Computed values

| compound | system | theory | remark | E − E(AbC AbC) [meV per unit cell] | interlayer distance between facing atomic planes [Å] | potential step (top vacuum minus bottom vacuum) [mV] |
|---|---|---|---|---|---|---|
| a parallel bilayer of CdI2-type ZnBr2 on ZrSe2 with its upper layer shifted 7/12 of the cell's long diagonal from AbC CaB stacking | sites lettered from the bottom, anions in capitals, strained to a common lattice, AbC AbC is at 1/3 | r2SCAN+rVV10 | not checked against measurements | 14.98 | 3.309 | 68.8 |